Computed values

Crystal, Case, Method, Remark, Quadrupole coupling C_Q of ¹⁷O [MHz], Field-gradient asymmetry η
low-density amorphous InGaZnO4 (4.75 g/cm³), "O atom (bonded to 3 In and 1 Ga; 2.89 Å from the defect) at interstitial H (charge +1; as a hydroxyl; nearest metals Zn at 2.5 Å, In at 2.6 Å, Ga at 2.6 Å, Zn at 2.6 Å and Zn at 2.8 Å)", r²SCAN, such values missed their lab check; a learned potential made the glass; includes a lasting rearrangement of the glass, 1.08, 0.21